First-principles data

AM05 predicts that HgS (R3m) has a formation enthalpy of -0.28 eV atom⁻¹. Experiment gives HgS (α (cinnabar), P3121) a formation enthalpy of -58.2 kJ/mol (298 K).
SCAN gives C2 Ge1 Mo4 P1 (P-6m2) (remark: doubtful: it includes the strain energy of another functional's geometry) a formation enthalpy of -0.11 eV atom⁻¹.
GGA-PBEsol predicts that Zr2PtRu3Si4 (P-4m2) has a formation enthalpy of -0.77 eV atom⁻¹.
TPSS gives Al1 Au1 B2 V4 (P-6m2) (remark: doubtful: it includes the strain energy of another functional's geometry) a formation enthalpy of -0.28 eV atom⁻¹.
SCAN predicts that Hf1 Te1 (P-6m2) has a formation enthalpy of -0.71 eV atom⁻¹.
SevenNet-0 (machine-learned potential) gives Co4 Ni1 Pt4 (I4/mmm) a formation enthalpy of -0.03 eV atom⁻¹.
HSE06 predicts that Ga1 In1 Ni4 Ti2 (P4/mmm) (remark: doubtful: it relaxed to a cell whose proportions differ from the given one's by over 8%) has a formation enthalpy of -0.31 eV atom⁻¹.
GGA-PBEsol gives Co1 Ge1 Ni3 Ta1 (P3m1) a formation enthalpy of -0.26 eV atom⁻¹.
AM05 predicts that La3RhSe2 (I4/mmm) (remark: doubtful: it includes the strain energy of another functional's geometry) has a formation enthalpy of -1.46 eV atom⁻¹.
GGA-PBEsol gives ordered Zr<sub>0.5</sub>Ti<sub>2.5</sub>C<sub>2</sub> (P3m1) a formation enthalpy of -0.75 eV atom⁻¹.
LDA gives Ga1 In5 P3 Sb3 (Pmm2) (remark: doubtful: it includes the strain energy of another functional's geometry) a formation enthalpy of -0.11 eV atom⁻¹.
MACE-MPA-0 (machine-learned potential) gives MoIrNi (P21/m) a formation enthalpy of -0.20 eV atom⁻¹.
LDA predicts that ordered SrTe<sub>0.75</sub>S<sub>0.25</sub> (Pm-3m) (remark: doubtful: it includes the strain energy of another functional's geometry) has a formation enthalpy of -1.81 eV atom⁻¹.
r²SCAN predicts that Ag2 Ba1 Mg2 Sr1 (Cmcm) has a formation enthalpy of -0.20 eV atom⁻¹.
HSE06 predicts that ordered Cs<sub>0.75</sub>Rb<sub>0.25</sub>O<sub>2</sub> (C2) (remark: doubtful: it includes the strain energy of another functional's geometry) has a formation enthalpy of -0.52 eV atom⁻¹.
HSE06 predicts that BaSrLiRuO6 (F-43m) has a formation enthalpy of -1.75 eV atom⁻¹.